Calculated properties

With optB88-vdW, we obtain for SiGeTeS₃ [P2] (superlattice with 2/2 periodicity) a calculated band gap of 1.70 eV.